Calculated properties

According to r²SCAN+rVV10 on r²SCAN geometries, an Ir atom inserted into amorphous Al2SiO5 (total charge +2, E_F halfway between the band edges, sample mean over cells with the metal at each cell's lowest-energy site) (remark: not checked against measurements; a learned potential made the glass) has a dissolution energy relative to bulk Ir of 5.25 eV and a solution energy relative to a free Ir atom of -2.33 eV. According to HSE06, a defect pair of a fluorine-on-oxygen substitution and an aluminum-on-silicon substitution in zircon-type ZrSiO4 (lowest-energy structure taken separately for each charge) (remark: the supercell may bias an open shell's anisotropy; not checked against measurements) has a lowest principal value of the elastic dipole tensor for q = +1, E_F = E_VBM (positive = expansive) of 4.8 eV, an elastic dipole tensor, middle principal component, q = +1, E_F at VBM, positive if the defect expands the lattice of 6.2 eV and a largest eigenvalue of the defect force-dipole tensor at charge +1, with the Fermi level at the valence band edge (positive when the defect expands the lattice) of 12.9 eV. According to transition-state theory on RPBE with r²SCAN+rVV10's prefactor, a single Os adatom on clean NiSi(010) (Pnma setting with b as the shortest axis) (remark: the same calculation in r2SCAN+rVV10 missed its lab check on barriers; probably depends on the cell's size; the thin slab distorts; the surface is metastable, as it has a lower form) has a jump rate per path in the next-easiest direction after the easiest at 25 °C of 4.9e-27 s⁻¹, a jump rate per path in the next-easiest direction after the easiest at 100 °C of 3.4e-19 s⁻¹, a jump rate per path in the next-easiest direction after the easiest at 250 °C of 2.9e-10 s⁻¹ and a jump rate per path in the next-easiest direction after the easiest at 400 °C of 2.6e-05 s⁻¹. According to HISS, vanadium (V, which isn't a vacancy) on Y's site in cubic Y2O3 [Ia-3] (on the Y site with 6 O neighbours at a mean 2.28 Å, net spin 1 μB at charge +1 and 2 μB at charge 0) (remark: such values missed their lab check) has a reorganization energy in charge state +1, from the optimized geometry of charge state 0 of 1.30 eV, a Huang–Rhys factor in charge state +1, starting from the geometry of charge state 0 of 21, an effective mode energy in charge state +1, one-dimensional +1/0 configuration coordinate of 60 meV, a reorganization energy in charge state 0, from the optimized geometry of charge state +1 of 1.34 eV, a Huang–Rhys factor in charge state 0, starting from the geometry of charge state +1 of 24 and an effective mode energy in charge state 0, one-dimensional +1/0 configuration coordinate of 52 meV. According to HSE06, a defect pair of a tungsten-on-hafnium substitution and a fluorine-on-oxygen substitution in ordered Hf0.5Zr0.5O2 [Pc, No. 7] (polar orthorhombic phase, Hf and Zr in alternate (001) planes, charge +1, spin 1, on the O site with 2 Hf and 1 Zr at a mean 2.11 Å, about C1 symmetry, nucleus: W with 6 O at 2.02 to 2.22 Å and 1 F at 2.14 Å, part of the defect and with the most spin) (remark: transition-metal guests' couplings missed their lab check; much of the isotropic part may be the PAW potential's error; the PAW potential made test molecules' isotropic parts too large; the orbital term is left out, and may be large; the isotropic part lacks core polarization; in a test radical the isotropic part was over 25% off the all-electron value) has a ¹⁸³W hyperfine tensor principal value of smallest magnitude of -171 MHz, a ¹⁸³W hyperfine tensor principal value of intermediate magnitude of -196 MHz and a largest-magnitude principal value of the ¹⁸³W hyperfine tensor of -203 MHz. According to PBEsol on r²SCAN geometries, interstitial lithium diffusion in TiSi [Pnma, No. 62] (setting with b shortest and a longest) (remark: not checked against measurements) has a migration energy along [010] of 1.64 eV, an activation energy for migration in three dimensions of 2.08 eV and a formation energy of the highest transition state for Li migration, referenced to bulk Li of 4.33 eV. According to ωB97M-V/C-PCM//B3LYP-D4, the oxidation of the Ge–H bond in the SiGe cluster model Ge(SiH3)2(OH)–H by HO2⁻ in water (3 extra explicit waters, c(etchant) = 1 mol/L, oxidation in one step) (remark: this method missed its lab check; probably too high, as this functional overestimates saddles with a long O-O bond) has a G_TS − G_reactants (separated reactants) for forming Ge-O and H-O, breaking Ge-H and O-O and transferring H, at 25 °C of 102.9 kJ/mol. At the LDA level, zb-GaN:Sr,Si with Sr on 4.17% and Si on 4.17% of cation sites (fully relaxed, single Ga44Sr2Si2N48 SQS) (remark: not checked against measurements) shows a lattice parameter a of 4.483 Å. According to HSE06 ΔSCF on r²SCAN+rVV10 geometries, a surface Al atom (bonded to 3 N, and to O of the adsorbate; 0.1 Å above the adsorbate-free surface's top heavy atom) beside intact adsorbed hexafluoroacetylacetone (enol) on pristine AlN (10-10) facet (at a coverage of 1.08/nm²) (remark: its lab check passed, but had no case like this; at best metastable, as a reacted form is lower) has a ΔBE(Al 2p3/2) vs. the substrate peak of 1.09 eV. At the CCSD(T)//ωB97X-D3(BJ) level, the gas-phase dissociative ionization e⁻ + HfH(NMe2)2 → Hf(NMe2)2 + H⁺ + 2 e⁻ (remark: not checked against measurements) shows a thermochemical threshold at 0 K of 16.42 eV. At the HSE06 on r²SCAN geometries level, an O atom (bonded to 2 In and 1 Zn; 2.83 Å from the defect) at an O vacancy (charge +2; the missing O was bonded to 3 In and 1 Zn; nearest metals In at 2.3 Å, In at 2.3 Å, In at 2.6 Å, Zn at 2.7 Å and In at 3.3 Å) in amorphous InZnO_x (In/Zn = 2/1) (remark: such values missed their lab check; a learned potential made the glass; includes a lasting rearrangement of the glass) shows a ¹⁷O NMR quadrupolar coupling parameter C_Q of 4.34 MHz. According to HISS, V_O with H and F added, near the amorphous Al2O3/amorphous SiO2 interface (0.6 angstroms inside the Al2O3 (amorphous) from interface 1) (remark: one site in one model; not checked against measurements) has a binding energy (positive if bound) relative to free H and F atoms, charge 0 before and after of 7.87 eV and an energy released on binding a free H atom and a free F atom, E_F = E_CBM of a-Al2O3 of 7.87 eV. According to TASK, a silicon dangling bond back-bonded to three N atoms with an O atom added, near the interface of Si3N4 on the polar faces of Al0.25Ga0.75N (1.0 Å inside the a-Si3N4 layer, measured from interface 2 with the N-face (000-1) of Al0.25Ga0.75N) (remark: one site in one model; one charge is only metastable; a lower structure may be missing; the passivant also bonds to other atoms; the same calculation in HSE06 missed its lab check) has an E_t − E_v (0/-1), Al0.25Ga0.75N of 0.58 eV. According to HISS, Si3N4/GaN(1-100) interface with a nearby nitrogen vacancy (0.5 Å from interface 2 on the GaN side, at a site with 3 Ga and 1 Si nearest neighbours) (remark: one site in one model; includes a wider rearrangement of the stack; involves a charge at which the stack's own anions bond to each other; not converged with the cell's size; the same calculation in HSE06 missed its lab check) has an E_t − E_v (+3/+1), GaN of 1.67 eV. At the PBEsol on r²SCAN geometries level, Fe migration by the vacancy mechanism in Ti2N [P42/mnm] (on Ti's site, paired with a vacancy of Ti, rich limits set by the pure elements or spontaneous vacancies, ignoring other compounds) (remark: the same calculation in r2SCAN missed its lab check; diffusion in real samples may be far faster) shows a diffusion activation energy at the equilibrium vacancy concentration under Ti-rich conditions of 5.96 eV and a diffusion activation energy at the equilibrium vacancy concentration under N-rich conditions of 3.75 eV. According to HISS, a defect pair of a scandium-on-silicon substitution and an oxygen-on-carbon substitution in 4H-SiC (hk configuration, C(h) and Si(k) sites, total magnetic moment 1 μ_B for q = 0 and 0 μ_B for q = -1) has a total mass-weighted distortion ΔQ (0/-1) of 1.55 amu^½ Å and a peak atomic displacement for the 0/-1 charge-state pair of 0.23 Å. According to RPBE//rev-vdW-DF2, the TiBr3–Br bond-breaking step TiBr4* → TiBr3* + Br* on Al-terminated Al3Ti(110) with 7.1 CH3 nm⁻² preadsorbed (cell cross-section 1.4 nm^2) (remark: the layer has a lower arrangement that the search missed; the search may have missed a lower arrangement of the layer; the layer is metastable; getting through the layer probably has a higher barrier; it binds differently on the clean surface; the clean surface's value is doubtful) has a change in transition-state energy from the clean surface, with both energies relative to the gas of 4.49 eV. At the r²SCAN+rVV10 level, an unsupported 6-cation-layer HfO2 (001) slab cleaved from the monoclinic P21/c phase (p(2×1), clean surfaces, 2 substitutional Gd at Hf sites with 1 O vacancy per 53 Å² cell, dopants in the surface cation layer) (remark: not checked against measurements; includes a lasting rearrangement of the host) shows a mean bond-vector displacement upon doping in cation plane 1 from the face nearest the dopants of 0.83 Å, a mean bond-vector displacement upon doping in cation plane 2 from the face nearest the dopants of 0.22 Å, a mean bond-vector displacement upon doping in cation plane 3 from the face nearest the dopants of 0.09 Å, a mean bond-vector displacement upon doping in cation plane 4 from the face nearest the dopants of 0.05 Å, a mean bond-vector displacement upon doping in cation plane 5 from the face nearest the dopants of 0.03 Å and a mean bond-vector displacement upon doping in cation plane 6 from the face nearest the dopants of 0.02 Å. At the HSE06 on r²SCAN geometries level, an O atom (bonded to 3 In and 1 Zn; 2.50 Å from the defect) at interstitial H (charge +1; as a hydroxyl; nearest metals In at 2.6 Å, In at 2.6 Å, In at 2.7 Å, In at 2.7 Å and In at 2.8 Å) in non-crystalline In–Ga–Zn oxide with [In]:[Ga]:[Zn] = 5:1:3 (remark: such values missed their lab check; a learned potential made the glass) shows a ¹⁷O NMR quadrupolar coupling parameter C_Q of -2.05 MHz. At the HISS level, C_i near the a-Al2O3/a-InGaZn4O7 interface (5.7 Å into the amorphous InGaZn4O7 from interface 2, bonded to 3 O at charge +4, bonded to 1 In + 2 O at charge +2, Fermi level at the VBM of amorphous InGaZn4O7, against graphite) (remark: one site in one model; not checked against measurements) shows a defect formation energy in charge state +2 of -3.44 eV. According to RPBE//rev-vdW-DF2, N2H4* → 2 NH2* on Cp-precovered Ir(111) (1.9 Cp/nm²) (1.61 nm² cell) (remark: not checked against measurements; the layer rearranges into a lower form than its reference; the layer has a lower arrangement that the search missed) has a ΔE_rxn (species adsorbed separately) of -0.71 eV. According to RPBE on r²SCAN+rVV10 geometries, Cs adatom on free-standing O-doped 1H-MoTe2 monolayer (one upper-face Te replaced by O) (remark: the same calculation in r2SCAN+rVV10 missed its lab check) has a binding energy at the most stable site, relative to the free atom (positive = bound) of 1.57 eV, an energy at the top of the pass-through barrier, relative to the atom far from the sheet of 5.30 eV, an energy at the most stable site relative to an adatom on the pristine sheet of -0.62 eV and a transition-state energy for passing through the sheet, relative to an adatom on the pristine sheet of 6.26 eV. At the rev-vdW-DF2 level, atomic Rh adsorbed on Si-terminated MnP-type RhSi(011) (axes b < a < c) precovered with 15.2 Si per nm² (1.58 nm² cell) shows a nearest-neighbour Rh_ads–Si_surf distance of 2.31 Å and a d_min(Rh_ads-Rh_surf) of 3.03 Å. At the HSE06 level, an As dangling bond backed by one each of As, Ga and In, with an Br atom added, near the interface of Al2O3 on As-terminated In0.5Ga0.5As(001) (0.9 Å into the In0.5Ga0.5As from its upper (001) interface with Al2O3, arsenic-terminated (interface 1)) (remark: one site in one model; the passivant also bonds to other atoms) shows a net spin magnetic moment in charge state 0 of 0.00 μ_B, a length of the shortest bond formed by the Br atom, with As, charge state 0 of 2.371 Å and an atomic charge of Br in the intrinsic atomic orbital basis, charge state 0 of -0.07 e.